Calculated properties

Task: estimate the r2SCAN meta-GGA result for Sr2Au3Zn5 (Ibam).
Answer: nearest neighbours (Zn–Zn) 2.58 Å, nearest neighbours (Au–Zn) 2.59 Å and nearest neighbours (Sr–Au) 3.27 Å

Task: estimate the r2SCAN meta-GGA result for molybdenum rhodium boride (Mo3RhB3) (Cmcm, No. 63).
Answer: elastic constant (C44) 196 GPa, elastic constant (C55) 211 GPa and elastic constant (C66) 213 GPa

Q: What does r2SCAN meta-GGA give for CaY5 (Amm2)?
A: The energy of formation is 0.0 eV/atom.

Q: What does r2SCAN meta-GGA give for inverse perovskite TlCa3N (remark: metallic, and in good metals electrons carry most of the heat)?
A: The bulk over shear modulus is 1.40, the longitudinal sound speed is 4.68 km/s, the transverse sound speed is 2.83 km/s, the mean sound speed is 3.13 km/s, the Debye temperature is 324 K and the minimum lattice thermal conductivity is 0.70 W/(m K).

Q: What does r2SCAN+rVV10 give for C11H13NO3 (P21)?
A: The field gradient Vzz (N) is -2.83 ×10²¹ V/m², the field gradient's asymmetry (N) is 0.67, the quadrupole coupling size (N) is 1.40 MHz and the highest NQR line (N) is 1.29 MHz.

Task: estimate the r2SCAN+rVV10 result for chromium titanium telluride (Cr2TiTe4) (C2/m, No. 12).
Answer: field gradient Vzz (Cr) -0.63 ×10²¹ V/m², field gradient's asymmetry (Cr) 0.34, quadrupole coupling size (Cr) 2.30 MHz, highest NQR line (Cr) 1.17 MHz, field gradient Vzz (Ti) -2.47 ×10²¹ V/m² and field gradient's asymmetry (Ti) 0.71

Task: estimate the r2SCAN meta-GGA result for TaNbO5 (Cc).
Answer: bulk over shear modulus 2.41, longitudinal sound speed 5.23 km/s, transverse sound speed 2.70 km/s, mean sound speed 3.02 km/s, Debye temperature 383 K and minimum lattice thermal conductivity 1.1 W/(m K)

Q: What does r2SCAN meta-GGA give for Sc5CoNi4 (P4/mmm)?
A: The plasma frequency is 4.83 eV, the rms Fermi velocity is 4.70 ×10⁵ m/s, the resistivity times mean free path is 10.8 ×10⁻¹⁶ Ω m², the lowest plasma frequency is 2.48 eV, the highest plasma frequency is 5.66 eV and the resistivity times mean free path along best axis is 8.29 ×10⁻¹⁶ Ω m².

Task: estimate the r2SCAN+rVV10 shifted to the HSE06 gap result for cesium thulium protactinium sulfide (Cs3Tm3PaS8) (R-3m, No. 166).
Answer: refractive index at 589 nm (across c) 2.27 and refractive index at 589 nm (along c) 2.08

Task: estimate the r2SCAN meta-GGA result for FePd9Al2 intermetallic (P4/mmm, No. 123).
Answer: states at the Fermi level per eV per atom of its element (Fe 3d) 0.46, states at the Fermi level per eV per atom of its element (Pd 4d) 0.68 and states at the Fermi level per eV per atom of its element (Al 3p) 0.13

Task: estimate the r2SCAN+U result for barium cobalt tantalum oxide (Ba4CoTa10O30) (Imm2, No. 44).
Answer: other spins edge below the valence band top 0.18 eV and other spins edge above the conduction band bottom 0.00 eV

Task: estimate the r2SCAN shifted to the HSE06 gap result for magnesium zinc arsenide (Mg2Zn2As3) (C2/m, No. 12).
Answer: theoretical onset above band gap 0.30 eV, onset of direct absorption at 10 per μm 1.98 eV, direct absorption at 589 nm 12 per μm and efficiency of an ideal solar cell 0.5 μm thick by direct absorption 13.1 %

Q: What does r2SCAN+U give for KTi3Si2O25P6 (P-31c, No. 163)?
A: The mean Bader charge (K) is 0.94 e, the mean Bader charge (Ti) is 2.43 e, the mean Bader charge (Si) is 3.37 e, the mean Bader charge (P) is 3.91 e and the mean Bader charge (O) is -1.54 e.

Q: What does r2SCAN meta-GGA give for scandium zirconium tantalum oxide (ScZrTaO6) (P4_2nm, No. 102)?
A: The gap slope with pressure is 16.4 meV/GPa, the theoretical gap slope with log volume is -3.46 eV, the theoretical least direct gap slope with log volume is -2.31 eV and the hydrostatic bulk modulus is 211 GPa.

Q: What does r2SCAN meta-GGA give for Co2Rh5Pt5 intermetallic (C2/m, No. 12)?
A: The site moments (Co) is 2.32 μB.

Task: estimate the r2SCAN shifted to the HSE06 gap result for calcium magnesium zinc oxide (CaMgZn2O4) (I-42m, No. 121).
Answer: refractive index at 589 nm (across c) 1.87 and refractive index at 589 nm (along c) 1.85